crystal  symmetry  case  method  result
AlBeB  F4̄3m  -  vdW-DF2  volume 10.3 Å³/atom
ordered Cs₀.₅Rb₁.₅PtH₂  Amm2  -  r2SCAN  volume 24.1 Å³/atom
Pd₅MgAs  P4/mmm  -  AM05  density of electronic states g(E) within roughly 0.2 eV on either side of the Fermi level 0.354 states/eV per atom
Zn₃Be₂Se₄Te  R3m  biaxially strained by -1% in the (112̄0) plane  r2SCAN+D4  ΔE vs. the undeformed cell 1.862 meV atom⁻¹; mean biaxial stress (tension positive) -1.407 GPa